Simulation summary

FeCoNi2 in Pmma, orthorhombic, +0.8% equibiaxial strain in (001) / PBEsol / DOS within ~0.2 eV of E_F 0.729 states/eV per atom / spin polarisation of the electronic states near the Fermi level -53.49 % / largest single-site spin moment (m_max) 2.697 μB / strain energy 1.823 meV per atom / mean biaxial stress (tension positive) 3.555 GPa